Calculated properties

With HSE06 (partly with r2SCAN force constants) + T-matrix and Boltzmann transport, we obtain for the point defect Ni$_{Ga}$ in β-Ga$_{2}$O$_{3}$ (space group #12) (q = +1 defects on Ga(oct) sites at 1E20/cm³, excl. free-carrier scattering, directional avg.) (remark: the same calculation in r2SCAN missed its lab check on dopants that give free carriers; the defect's scattering is probably a little low; the change in the bonds probably reaches beyond the atoms calculated) a κ$_{L}$ at 200 K of 24.9 W/(m·K), a κ$_{L}$ at 400 K of 11.2 W/(m·K) and a κ$_{L}$ at 600 K of 7.33 W/(m·K).
Calculations on interstitial As in 4H-SiC (space group P63mc) (4H polytype, charge +5, no free-carrier scattering, 1e20 defects/cm³, averaged over directions) with PBEsol (partly with r2SCAN force constants) + T-matrix and Boltzmann transport (remark: the same calculation in r2SCAN missed its lab check on dopants that give free carriers; the defect's scattering is probably a little low; from a small supercell, whose images affect the defect strongly) yield a κ$_{L}$ at 200 K of 261 W/(m·K), a κ$_{L}$ at 400 K of 115 W/(m·K) and a κ$_{L}$ at 600 K of 80.0 W/(m·K).
With r2SCAN + T-matrix and Boltzmann transport, we obtain for the point defect H$_{O}$ in monoclinic ZrO$_{2}$ (space group #14) (three-coordinate oxygen site, charge state -1, defect density 1 × 10^20 cm^-3, without electron-phonon scattering, orientationally averaged) (remark: this method missed its lab check on dopants that give free carriers; the defect's scattering is probably a little low; the change in the bonds probably reaches beyond the atoms calculated; the host's anharmonic force constants fit less well than usual; sensitive to a small gap between the defect's levels) a κ$_{L}$ at 200 K of 13.5 W/(m·K), a κ$_{L}$ at 400 K of 7.13 W/(m·K) and a κ$_{L}$ at 600 K of 5.09 W/(m·K).